- intermetallic Mn2Fe2PtNi in #38: r2SCAN meta-GGA (remark: doubtful: it relaxed to a cell whose proportions differ from the given one's by over 8%) total magnetic moment per atom 2.45 μ_B/atom
- yttrium iron arsenide (YFe4As2) in #136, (100)-oriented surface, 10.7 Å slab: DFT (PBEsol) total magnetic moment per atom 0.66 μ_B/atom